| formula | space group | case | theory | remark | result |
|---|---|---|---|---|---|
| VNiAs | P6̄2m, #189 | - | MS2 | doubtful: the average over energy may be far from the value at the Fermi level itself, and can even change the other way | average DOS within approximately ±0.2 eV of the Fermi level 0.808 states/eV per atom |
| Mg₂La₃Ga | Cmmm, #65 | - | optB88-vdW | - | calculated E_gap 0.00 eV |
| HfW2C2 | Immm | on the lattice of TiW2C2 | PBEsol | - | calculated E_gap 0.00 eV |
| Cs₂ZrSe₃ | Cmcm, #63 | - | HSE06 | - | calculated E_g^dir 2.228 eV |
| TiAs₂O₆H₂ | P3̄, #147 | on the lattice of TiAs2O6F2 | r2SCAN+D3(BJ) | - | lowest zone-center optical phonon frequency (negative if imaginary) 98.05 1/cm |
| BeZn₂CdS₄ | P4̄2m, #111 | - | TASK | - | conduction-band effective mass 0.28 m0 |
| Li₂ZnPbO₄ | I4̄2m, #121 | - | WC | - | calculated E_gap 0.93 eV |
| ScTi₃Sb₂P₂ | P3m1, #156 | - | PBEsol | - | average DOS within approximately ±0.2 eV of the Fermi level 0.633 states/eV per atom; Voigt–Reuss–Hill shear modulus 62.51 GPa; Hill Young's modulus E_H 158.5 GPa; elastic tensor component C11 163.2 GPa; elastic tensor component C12 77.23 GPa; elastic tensor component C13 90.75 GPa |
| AuTaF6 | P42/mcm | - | G0W0+BSE | - | binding energy E_b of the lowest-energy direct exciton 2.509 eV; n_BSE(589 nm) 1.628 |
| Rh2CdHg3 | Cmmm | -1.5% uniaxial strain along [010] | r2SCAN | - | average DOS within approximately ±0.2 eV of the Fermi level 0.350 states/eV per atom; strain energy E_s 1.083 meV per atom; σ_uniaxial (tensile > 0) -1.159 GPa |
| TeAsBr | P3m1, #156 | - | LDA | - | volume per atom 26.7 A^3/atom |
| LiBS2 | I-42d | - | HSE06 | - | lattice constant a 5.337 Å; c-axis length 8.216 Å; ρ 2.324 g/cm3; mean nearest-neighbour (NN) spacing 2.051 Å; mean interatomic distance between lithium and its 4 nearest neighbouring atoms 2.407 Å |
| Hg3ZnSe3Te | R3m | - | optPBE-vdW | - | volume per atom 30.8 A^3/atom |
| Nb₂Ti₃Ir | R3̄m, #166 | - | PBEsol | - | volume per atom 16.4 A^3/atom |
| Mg4SSe2Te | P-4m2 | - | PET-OMat-S (machine-learned potential) | - | volume per atom 27.6 A^3/atom |
| KBeP | P6̄m2, #187 | - | r2SCAN | - | conduction-band effective mass 0.52 m0 |